crystal & symmetry & theory & result & expt. \\
\hline
AlNb3N4 & Pm-3m & r2SCAN & ρ$_{calc}$ 7.22 g/cm³; decomposition energy (negative if stable) 458 meV per atom; energy of cohesion 6.21 eV atom⁻¹; density of states at the Fermi energy 0.50 per eV per atom & - \\
In$_4$PbBi$_3$ & I4/mcm & r²SCAN+rVV10 & ρ$_{calc}$ 9.23 g/cm³; decomposition energy (negative if stable) 53 meV per atom; energy of cohesion 2.64 eV atom⁻¹; density of states at the Fermi energy 0.41 per eV per atom & - \\
Si$_2$BAs & I$\bar{4}$2d & r2SCAN & ρ$_{calc}$ 3.63 g/cm³; decomposition energy (negative if stable) 20 meV per atom; energy of cohesion 4.69 eV atom⁻¹ & - \\
Ta$_6$Mo$_5$Ir & Immm & r2SCAN & ρ$_{calc}$ 14.73 g/cm³; decomposition energy (negative if stable) -26 meV per atom; energy of cohesion 7.25 eV atom⁻¹; density of states at the Fermi energy 0.50 per eV per atom & - \\
pyrochlore lanthanum stannate & - & r2SCAN & ρ$_{calc}$ 6.74 g/cm³; decomposition energy (negative if stable) -120 meV per atom; energy of cohesion 5.90 eV atom⁻¹ & - \\
beta-PbO & Pbcm & rev-vdW-DF2 & ρ$_{calc}$ 9.33 g/cm³; decomposition energy (negative if stable) -188 meV per atom & density = 9.6 g/cm³ (β, orthorhombic (massicot)) \\
CsAgZrTe$_3$ & P2$_1$/m & r²SCAN+rVV10 & ρ$_{calc}$ 5.82 g/cm³; decomposition energy (negative if stable) -9 meV per atom; energy of cohesion 3.88 eV atom⁻¹ & - \\
Ca$_3$Al$_3$NbSi$_2$O$_{14}$ & P321 & r2SCAN & ρ$_{calc}$ 3.49 g/cm³; decomposition energy (negative if stable) 17 meV per atom; energy of cohesion 6.42 eV atom⁻¹ & - \\
rhombohedral aluminum carbide & - & r2SCAN & ρ$_{calc}$ 2.98 g/cm³; decomposition energy (negative if stable) -220 meV per atom; energy of cohesion 5.54 eV atom⁻¹ & density = 2.99 g/cm³ (hexagonal) \\
AgMg$_2$GaSe$_4$ & Pmn2$_1$ & r²SCAN+rVV10 & ρ$_{calc}$ 4.44 g/cm³; decomposition energy (negative if stable) 18 meV per atom; energy of cohesion 3.56 eV atom⁻¹ & - \\
CaMgZnAs2 & P3m1 & r²SCAN+rVV10 & ρ$_{calc}$ 4.28 g/cm³; decomposition energy (negative if stable) -1 meV per atom; energy of cohesion 3.34 eV atom⁻¹ & - \\
Zn4SeS3 & R3m & r2SCAN & ρ$_{calc}$ 4.46 g/cm³; decomposition energy (negative if stable) 10 meV per atom; energy of cohesion 3.10 eV atom⁻¹ & - \\
NaAs & P21/c & r2SCAN & ρ$_{calc}$ 3.47 g/cm³; decomposition energy (negative if stable) -27 meV per atom; energy of cohesion 2.49 eV atom⁻¹ & - \\
LaB2C2 & P4/mbm & r2SCAN & ρ$_{calc}$ 5.27 g/cm³; decomposition energy (negative if stable) -87 meV per atom; energy of cohesion 6.83 eV atom⁻¹; density of states at the Fermi energy 0.18 per eV per atom & - \\
Fe5Co4 & I4/mmm & r2SCAN & ρ$_{calc}$ 8.34 g/cm³; decomposition energy (negative if stable) 53 meV per atom; energy of cohesion 4.84 eV atom⁻¹; density of states at the Fermi energy 0.43 per eV per atom & - \\
Er$_4$Si$_3$ & I$\bar{4}$3d & HSE06 & ρ$_{calc}$ 7.68 g/cm³; decomposition energy (negative if stable) 26 meV per atom & - \\